| crystal | case | theory | remark | fractional carrier population of layer 1 from the bottom at an n-type doping of 1×10¹³ cm⁻² | fractional carrier population of layer 2 from the bottom at an n-type doping of 1×10¹³ cm⁻² | fractional carrier population of layer 3 from the bottom at an n-type doping of 1×10¹³ cm⁻² | fractional carrier population of layer 1 from the bottom at an n-type doping of 3×10¹³ cm⁻² | fractional carrier population of layer 2 from the bottom at an n-type doping of 3×10¹³ cm⁻² | fractional carrier population of layer 3 from the bottom at an n-type doping of 3×10¹³ cm⁻² |
|---|---|---|---|---|---|---|---|---|---|
| 3-layer H-MoTe2 with AbA CaC AbA stacking | registry given bottom first, anions in caps, symmetric dual-gate FET doping, electronic T = 300 K, frozen ions | rev-vdW-DF2 | not checked against measurements | 0.24 | 0.53 | 0.24 | 0.26 | 0.48 | 0.26 |
| 3-layer WSe2 with AbA CaC AbA stacking | registry given bottom first, anions in caps, symmetric dual-gate FET doping, electronic T = 300 K, frozen ions | rev-vdW-DF2 | not checked against measurements | 0.24 | 0.51 | 0.24 | 0.27 | 0.46 | 0.27 |